{"compound": "Li₂TaNbO₆", "space_group": "R3, #146", "system": "neutral vacancy on the lithium sublattice (site 2 of 2), 40-atom simulation cell", "method": "PBE", "net magnetic moment of the simulation cell (spin only) [Bohr magnetons]": 0.997, "largest atomic spin magnetic moment [Bohr magnetons]": 0.079}
{"compound": "Sr₂LaRuO₆", "space_group": "R-3, #148", "system": "neutral lanthanum-on-strontium antisite, 30-atom simulation cell", "method": "PBEsol", "remark": "not the ground state", "net magnetic moment of the simulation cell (spin only) [Bohr magnetons]": 8, "largest atomic spin magnetic moment [Bohr magnetons]": 1.399}
{"compound": "Ga₂SeS", "space_group": "P3m1, #156", "system": "arsenic-on-sulfur substitution (site 4 of 4), 1 out of 12", "method": "LDA", "remark": "doubtful", "net magnetic moment of the simulation cell (spin only) [Bohr magnetons]": 0.000, "largest atomic spin magnetic moment [Bohr magnetons]": 0.000}
{"compound": "MgCoO₂", "space_group": "Pc, #7", "system": "neutral vacancy on the magnesium sublattice, 32-atom simulation cell", "method": "PBEsol", "remark": "doubtful", "net magnetic moment of the simulation cell (spin only) [Bohr magnetons]": 0.115, "largest atomic spin magnetic moment [Bohr magnetons]": 2.212}
{"compound": "H₄FeO₂Cl₂", "space_group": "C2/m, #12", "system": "neutral vacancy on the iron sublattice, 36-atom simulation cell", "method": "PBE", "net magnetic moment of the simulation cell (spin only) [Bohr magnetons]": 14, "largest atomic spin magnetic moment [Bohr magnetons]": 3.610}
{"compound": "RbTlO", "space_group": "P4/nmm", "system": "N substituting for O, 1 in 8", "method": "rSCAN", "remark": "doubtful", "net magnetic moment of the simulation cell (spin only) [Bohr magnetons]": 1}
{"compound": "InGaP2", "space_group": "Pmn21", "system": "neutral Ga-on-P antisite (next to 3 Ga and 1 In), under -2.25% of biaxial strain in the (001) plane, 32-atom cell", "method": "r2SCAN", "remark": "doubtful", "net magnetic moment of the simulation cell (spin only) [Bohr magnetons]": 0.224, "largest atomic spin magnetic moment [Bohr magnetons]": 0.022}
{"compound": "Sb₂S₃", "system": "iodine-on-sulfur substitution (6-fold site) in a sheet, biaxial strain ε∥ = -0.5%, I doping level 16.7%", "method": "WC", "remark": "doubtful", "net magnetic moment of the simulation cell (spin only) [Bohr magnetons]": 0.206, "largest atomic spin magnetic moment [Bohr magnetons]": 0.044}
{"compound": "HfZrO₄", "space_group": "I-4m2, #119", "system": "fluorine-on-oxygen substitution (next to 1 Hf and 2 Zr), x_F = 25%", "method": "PBE", "remark": "doubtful: the moment doesn't fit the electron count, so bands are partly filled on this k-mesh", "net magnetic moment of the simulation cell (spin only) [Bohr magnetons]": 0.862, "largest atomic spin magnetic moment [Bohr magnetons]": 0.671}
{"compound": "K2PtCl4", "space_group": "P4/mmm", "system": "neutral K vacancy, 28-atom cell", "method": "WC", "net magnetic moment of the simulation cell (spin only) [Bohr magnetons]": 0.987, "largest atomic spin magnetic moment [Bohr magnetons]": 0.141}
{"compound": "Rb₂PbCl₆", "space_group": "Fm-3m, #225", "system": "neutral hydrogen interstitial, 36-atom simulation cell", "method": "mBJ", "net magnetic moment of the simulation cell (spin only) [Bohr magnetons]": 1, "largest atomic spin magnetic moment [Bohr magnetons]": 0.433}
{"compound": "HfZr2TiO8", "space_group": "Pm", "system": "neutral H interstitial, 24-atom cell", "method": "r2SCAN", "net magnetic moment of the simulation cell (spin only) [Bohr magnetons]": 1, "largest atomic spin magnetic moment [Bohr magnetons]": 0.307}
{"compound": "RbBr", "space_group": "P4/mmm, #123", "system": "selenium-on-bromine substitution, biaxial ε∥ = +1% on (001), 25% Se", "method": "LDA", "net magnetic moment of the simulation cell (spin only) [Bohr magnetons]": 1, "largest atomic spin magnetic moment [Bohr magnetons]": 0.465}
{"compound": "alpha-GaN", "system": "neutral nitrogen interstitial, 36-atom simulation cell", "method": "LDA", "net magnetic moment of the simulation cell (spin only) [Bohr magnetons]": 1, "largest atomic spin magnetic moment [Bohr magnetons]": 0.418}
{"compound": "Li₄ZrO₄", "space_group": "Cmcm, #63", "system": "nitrogen-on-oxygen substitution (site 1 of 2), x_N = 12.5%", "method": "PBE", "net magnetic moment of the simulation cell (spin only) [Bohr magnetons]": 1, "largest atomic spin magnetic moment [Bohr magnetons]": 0.273}
{"compound": "2H-WSe2", "space_group": "P63/mmc", "system": "neutral W vacancy, 24-atom cell", "method": "PBE", "remark": "doubtful: the moment doesn't fit the electron count, so bands are partly filled on this k-mesh", "net magnetic moment of the simulation cell (spin only) [Bohr magnetons]": 0.750, "largest atomic spin magnetic moment [Bohr magnetons]": 0.104}
{"compound": "Mg2ZnO3", "space_group": "P-6m2", "system": "Cu substituting for Mg (site 2 of 3), 25% Cu", "method": "PBE", "net magnetic moment of the simulation cell (spin only) [Bohr magnetons]": 1, "largest atomic spin magnetic moment [Bohr magnetons]": 0.594}
{"compound": "CdZnS₂", "space_group": "P3m1, #156", "system": "neutral vacancy on the cadmium sublattice (site 4 of 4), 48-atom simulation cell", "method": "PBE", "remark": "doubtful: the moment doesn't fit the electron count, so bands are partly filled on this k-mesh", "net magnetic moment of the simulation cell (spin only) [Bohr magnetons]": 1.501, "largest atomic spin magnetic moment [Bohr magnetons]": 0.208}
{"compound": "Na3OCl", "space_group": "Pm-3m", "system": "P substituting for O, 25% P", "method": "PBEsol", "net magnetic moment of the simulation cell (spin only) [Bohr magnetons]": 1, "largest atomic spin magnetic moment [Bohr magnetons]": 0.348}
{"compound": "GeSi₄", "space_group": "Cm, #8", "system": "magnesium-on-silicon substitution (site 1 of 8), 1 out of 24", "method": "HSE06", "remark": "doubtful", "net magnetic moment of the simulation cell (spin only) [Bohr magnetons]": 0.500, "largest atomic spin magnetic moment [Bohr magnetons]": 0.096}
{"compound": "W₂S₃Te", "space_group": "R3m, #160", "system": "gallium-on-tungsten substitution (next to 3 S and 3 Te), 1 out of 8", "method": "HSE06", "remark": "doubtful", "net magnetic moment of the simulation cell (spin only) [Bohr magnetons]": 0.500, "largest atomic spin magnetic moment [Bohr magnetons]": 0.156}
{"compound": "P-AuBr", "system": "cadmium-on-gold substitution, biaxial ε∥ = +1.2% on (001), 12.5% Cd", "method": "PBE+D3(BJ)", "remark": "doubtful", "net magnetic moment of the simulation cell (spin only) [Bohr magnetons]": 0.122, "largest atomic spin magnetic moment [Bohr magnetons]": 0.028}
{"compound": "InYAl₂N₄", "space_group": "P-42m, #111", "system": "neutral vacancy on the yttrium sublattice, 32-atom simulation cell", "method": "PBE", "net magnetic moment of the simulation cell (spin only) [Bohr magnetons]": 3}
{"compound": "Na2CaOF2", "space_group": "P4/mmm", "system": "La substituting for Ca, under +1% of biaxial strain in the (001) plane (on the ordered crystal's own axes), 1 in 4", "method": "MS2", "remark": "doubtful", "net magnetic moment of the simulation cell (spin only) [Bohr magnetons]": 0.344, "largest atomic spin magnetic moment [Bohr magnetons]": 0.005}